{"formula": "ecandrewsite (zinc metatitanate)", "case": "Nb on the Ti site, in the growth that favours it most", "xc": "r2SCAN with HSE06 band edges", "defect formation energy of the +1 charge state for EF at the valence band edge [eV]": -3.25, "defect formation energy of the 0 charge state for EF at the valence band edge [eV]": 0.88, "defect formation energy of the -1 charge state for EF at the valence band edge [eV]": 5.13}
{"formula": "GexV1−xS (x = 0.875)", "sg": "No. 62", "case": "substitutionally disordered alloy", "xc": "r2SCAN+rVV10", "remark": "The cell didn't keep the structure that is given, since its layers have bonded to each other (one V-S contact between them has closed from 3.18 to 2.51 Å), so its values are those of a distorted form", "mixing enthalpy [meV per atom]": 57.5, "interaction parameter of mixing Ω_mix [eV per shared site]": 1.051, "net spin magnetization [Bohr magnetons per atom]": 0.00, "mass density [g/cm^3]": 4.21, "deviation from Vegard's law, (V − V_Vegard)/V_Vegard [%]": -1.2}
{"formula": "amorphous Co76P24 (at.%)", "xc": "r²SCAN", "remark": "a learned potential made the glass", "E-modulus [GPa]": 152.225}
{"formula": "CoNi5Rh2", "sg": "Pbam", "xc": "r2SCAN with spin–orbit coupling", "magnetic anisotropy constant K [MJ/m³]": 0.079, "magnetic anisotropy energy (MAE) [meV per magnetic atom]": 0.0076, "μ₀H_a [T]": 0.19, "κ (magnetic hardness)": 0.31, "theoretical maximum energy product [kJ/m³]": 128}
{"formula": "BaMg2Pb2", "sg": "P4/nmm", "case": "electrons", "xc": "HSE06 with spin–orbit coupling", "thermoelectric power at 900 K and a carrier density of 1e+21 cm⁻³ [μV/K]": -18}
{"formula": "Au2IrRhLa4", "sg": "No. 10", "case": "193Ir Mössbauer spectrum", "xc": "r²SCAN", "quadrupole splitting ΔEQ of Ir [mm/s]": -0.73, "principal EFG component Vzz at the Ir site [×10²¹ V/m²]": -4.72, "EFG asymmetry parameter η at the Ir site": 0.17}
{"formula": "Mn2SiB2", "sg": "Cmmm", "xc": "r2SCAN with spin–orbit coupling", "Mn orbital magnetic moment (spin quantization axis along b) [μB]": 0.008, "Mn orbital magnetic moment (spin quantization axis along a) [μB]": 0.011}
{"formula": "Re2SbO6", "sg": "No. 15", "xc": "HSE06 with spin–orbit coupling", "Seebeck coefficient S of the undoped material at 600 K along the principal axis of lowest conductivity [μV/K]": 13, "Seebeck coefficient S of the undoped material at 900 K along the principal axis of lowest conductivity [μV/K]": 19}
{"formula": "AuCu3Y4", "sg": "No. 25", "xc": "r²SCAN", "principal EFG component Vzz at the Au site [×10²¹ V/m²]": 22.8, "EFG asymmetry parameter η at the Au site": 0.91, "Au NQCC (absolute value) [MHz]": 301, "frequency of the uppermost Au NQR line [MHz]": 170}
{"formula": "orthorhombic ZnSb(100) on tetragonal PbTiO3(100)", "xc": "r2SCAN+rVV10 with HSE06 band edges", "remark": "this method missed its lab check", "CBO (ZnSb relative to PbTiO3) [eV]": -1.39}
{"formula": "AuNiF", "sg": "No. 36", "xc": "r²SCAN", "Au NQCC (absolute value) [MHz]": 451, "frequency of the uppermost Au NQR line [MHz]": 233}
{"formula": "Ga2Rh2CoMnTi2", "sg": "No. 115", "xc": "r2SCAN with spin–orbit coupling", "orbital magnetic moment of manganese with spins along c [μB]": 0.018, "Mn orbital magnetic moment (spin quantization axis along a) [μB]": 0.016}
{"formula": "ThCr2Si2-type Ni2KSe2", "xc": "r2SCAN with spin–orbit coupling", "magnetic anisotropy constant K [MJ/m³]": 0.91, "magnetic anisotropy energy (MAE) [meV per magnetic atom]": 0.29, "μ₀H_a [T]": 8.4, "κ (magnetic hardness)": 3.94, "theoretical maximum energy product [kJ/m³]": 15}
{"formula": "Sc3AuGa3", "sg": "Imm2", "xc": "r²SCAN", "principal EFG component Vzz at the Au site [×10²¹ V/m²]": 35.3, "EFG asymmetry parameter η at the Au site": 0.09, "Au NQCC (absolute value) [MHz]": 467, "frequency of the uppermost Au NQR line [MHz]": 234}
{"formula": "PtRh6", "sg": "No. 12", "xc": "r²SCAN", "principal EFG component Vzz at the Pt site [×10²¹ V/m²]": -0.46, "EFG asymmetry parameter η at the Pt site": 0.43}
{"formula": "VTaSb4", "sg": "No. 8", "xc": "r²SCAN", "elastic constant C13 [GPa]": 28.3}